Computed values

## Ir$_{8}$Mg (I4/mmm)
GFN1-xTB (tight binding) results
lowest Γ-point phonon frequency excluding acoustic modes (imaginary reported as negative): -108.6 cm^-1

## NiRuSi$_{3}$V (Pmm2)
r2SCAN meta-GGA results
D(E) averaged from about 0.2 eV below to about 0.2 eV above E$_{F}$: 0.430 states/eV per atom